DFT results

When tetragonal FePbGe in P4/mbm is calculated with MS-PBEl (remark: doubtful: it includes the strain energy of another functional's geometry), the E − E(Ima2 ordering) is -14.59 meV/atom.